First-principles data

Task: estimate the r²SCAN result for Li substituting for Pd (site 1 of 3) in La4Pd3Ag [Pmm2] (1 in 12).
Answer: density of states within about 0.4 eV of the Fermi level 0.819 states/eV per atom

Task: estimate the HLE17 result for a sheet of CuSO4 [P21/m] (3 layers) (remark: not the ground state).
Answer: largest spin moment on one atom 0.555 μB

Q: What does r²SCAN give for a neutral Ba vacancy in Ba3ZnO4 [R-3c] (32-atom cell, from the pure elements)?
A: The formation energy is 7.17 eV.

Q: What does LDA give for the (0 0 1) face of GaTi [I4_1/amd, No. 141] (4.8 Å thin film)?
A: The work function is 4.23 eV.

Task: estimate the HSE06 result for Cs2PuCl6 [P-3m1].
Answer: theoretical widest gap near the Fermi level 2.952 eV, theoretical gap between filled and empty levels 2.952 eV and largest spin moment on one atom 3.982 μB

Q: What does r²SCAN give for lithium incorporated on the aluminum sublattice (Li_Al) in AlCo2Si2 [P-3m1, No. 164] (16.7% Li substitution)?
A: The lattice constant a is 3.884 Å, the lattice constant c is 4.583 Å, the mean distance from the doped site to its 6 nearest neighbours is 2.361 Å and the change in volume per atom is -0.502 %.

Q: What does r²SCAN give for SSc2Zr [C2/m, No. 12]?
A: The elastic Debye temperature is 288.1 K.

Q: What does PET-OMat-S (machine-learned potential) give for IrNi3Pt3 [R-3, No. 148]?
A: The shear modulus (Hill average) is 84.84 GPa, the Young's modulus (Hill average) is 225.8 GPa, the elastic constant C11 is 354.0 GPa, the elastic constant C12 is 171.0 GPa, the elastic constant C13 is 146.7 GPa and the elastic constant C33 is 367.8 GPa.

Task: estimate the GGA-PBEsol result for GaLa [Cmcm, No. 63].
Answer: elastic Debye temperature 255.2 K

Q: What does r2SCAN-L give for La substituting for Y (14-fold site) in Y6AuAg5 [P2/m] (1 in 12)?
A: The density of states within about 0.4 eV of the Fermi level is 0.791 states/eV per atom.

Task: estimate the r2SCAN0 result for a neutral fluorine monovacancy (V_F) in F4O2OsRb2 [C2/m, No. 12] (periodic cell with 36 atoms) (remark: doubtful).
Answer: theoretical widest gap near the Fermi level 2.276 eV

Task: estimate the GGA-PBEsol result for V4Fe3CoPt2Ni6 [C2].
Answer: density 10.40 g/cm³, mean distance to the nearest neighbour 2.500 Å, lattice constant a 5.054 Å, lattice constant b 14.65 Å, lattice constant c 5.054 Å and β of the conventional cell 90.04 °

Task: estimate the r²SCAN result for the (11-20) surface of Y2AsSb [P63/mmc] (8.3 Å film).
Answer: electron affinity 3.84 eV

Q: What does PET-OMat-S (machine-learned potential) give for AlCuPtTi [F-43m, No. 216]?
A: The volume is 14.6 Å³/atom.

Task: estimate the GGA-PBEsol result for La2YLuO4Te2 [Amm2].
Answer: bulk modulus 80 GPa

Task: estimate the GGA-PBEsol result for neutral helium at an interstitial site (He_i) in GaIr4Mn3 [Pmmm, No. 47] (32-atom cell, chemical potentials of the pure elements) (remark: doubtful).
Answer: formation energy 4.92 eV

Q: What does LDA give for Ba2CaFeO6 [Fm-3m]?
A: The density of states within about 0.2 eV of the Fermi level is 0.451 states/eV per atom, the spin polarisation near the Fermi level is -78.73 % and the largest spin moment on one atom is 2.203 μB.

Q: What does HSE06 give for the (0 0 1) face of FeLaSi2 [Cmcm, No. 63] (6.0 Å thin film)?
A: The magnetic moment is 0.58 μB/atom.

Q: What does GGA-PBEsol give for the (10-10) surface of Mg2RuGa [P63/mmc] (14.9 Å film)?
A: The density of states within about 0.2 eV of the Fermi level is 0.598 states/eV per atom.

Task: estimate the GGA-PBEsol result for VPt4Pd2 [C2/m].
Answer: bulk modulus 263 GPa

Task: estimate the MACE-MPA-0 (machine-learned potential) result for La2Cr4Si3GeC2 [I4mm].
Answer: volume 14.9 Å³/atom

Q: What does DD-r2SCANH give for Y2C3N6 [C2/m]?
A: The theoretical widest gap near the Fermi level is 4.423 eV and the theoretical gap between filled and empty levels is 4.423 eV.

Task: estimate the rVV10 result for I2Se2Zr [C2/m, No. 12].
Answer: electron effective mass 0.82 m_e

Task: estimate the r2SCAN+SOC result for the (0 0 1) face of Ag3Pt2 [I4/mmm, No. 139] (10.3 Å thin film).
Answer: work function 4.43 eV

Q: What does r2SCAN+rVV10 give for B substituting for Si in In2Si2O7 [C2/m] (1 in 8)?
A: The net spin moment of the cell is 1 μB and the largest spin moment on one atom is 0.553 μB.

Q: What does r2SCAN+D3(BJ) give for potassium incorporated on the strontium sublattice (K_Sr) in O6SrV2 [C2/m, No. 12] (1 out of 6)?
A: The theoretical widest gap near the Fermi level is 2.608 eV and the theoretical gap between filled and empty levels is 0.000 eV.

Task: estimate the r2SCAN+SOC result for La2Te5 [Cmcm, No. 63].
Answer: density of states within about 0.4 eV of the Fermi level 0.222 states/eV per atom

Task: estimate the PET-OMat-S (machine-learned potential) result for sulfur incorporated on the bromine sublattice (S_Br) (site 2 of 2) in Br6K2RbSb [R3, No. 146] (1 out of 18).
Answer: substitution energy 2.23 eV

Q: What does LDA give for the (10-10) face of Al3MnSi2Y3 [P-62m, No. 189] (17.7 Å thin film) (remark: not the ground state)?
A: The magnetic moment is 0.23 μB/atom.

Task: estimate the vdW-DF2 result for the (3 1 1) face of gamma′-AlNi3 [Pm-3m, No. 221] (5.3 Å thin film).
Answer: density of states within about 0.2 eV of the Fermi level 1.137 states/eV per atom, spin polarisation near the Fermi level -26.74 % and largest spin moment on one atom 0.419 μB

Q: What does r²SCAN give for LaNiSb [P6_3/mmc, No. 194]?
A: The formation energy is -0.97 eV/atom.

Q: What does DD-r2SCANH give for molybdenum incorporated on the niobium sublattice (Mo_Nb) in NbO5V [C2/m, No. 12] (1 out of 6)?
A: The theoretical gap between filled and empty levels is 2.444 eV, the net spin moment of the cell is 1 μB and the largest spin moment on one atom is 0.651 μB.